Calculated properties

## Co [No. 225], solute Ag on the (111) surface, Ag adsorbed at a terrace fcc site, one atom every 7.3 Å along the step direction, unreconstructed stepped (332) surface with 11.3 Å wide terraces separated by close-packed, {111}-microfaceted B steps
PBEsol results
local magnetic moment on Ag: 0.0 μ_B